DFT results

Within r2SCAN meta-GGA, SiO2 in Ama2 is found to have a conduction-band effective mass of 0.56 mₑ. As measured, SiO2 (amorphous) has an electron mass of 0.5 m_e (film, tunnelling effective mass, thermally grown thin oxide, Fowler-Nordheim tunnelling). Within r2SCAN+U, the thallium nickel vanadium fluoride Tl2NiVF6 in #225 is found to have a conduction-band effective mass of 0.96 mₑ. Within r2SCAN meta-GGA, CsTl2Sc3F12 in R-3m is found to have a conduction-band effective mass of 10.00 mₑ. the sodium gallium telluride NaGa3Te5 in #155 was studied in r2SCAN+rVV10, where its conduction-band effective mass equals 1.10 mₑ. Tl2SbCl5 in #5 was studied in r2SCAN+rVV10, where its conduction-band effective mass equals 0.55 mₑ. Sr3B6O11F2 in #4 was studied in r2SCAN meta-GGA, where its conduction-band effective mass equals 0.63 mₑ. Within r2SCAN+rVV10, Ba2HgSbP in #11 is found to have a conduction-band effective mass of 0.57 mₑ. Within r2SCAN+U, the potassium manganese fluoride K6MnF8 in #225 is found to have a conduction-band effective mass of 0.63 mₑ.